Computed values

PBEsol + a Boltzmann size-effect model predicts that Al2IrLi [Fm-3m, no. 225] (monocrystalline, zero surface specularity, mean over crystallographic orientations) (remark: not checked against measurements; its bulk resistivity comes from a calculation that missed its lab check) has a resistivity of a 5 nm wide square wire at 295 K of 26.2 μΩ cm, a resistivity of a 10 nm wide square wire at 295 K of 17.8 μΩ cm, a resistivity of a 20 nm wide square wire at 295 K of 13.5 μΩ cm and a resistivity of a 50 nm wide square wire at 295 K of 11.0 μΩ cm.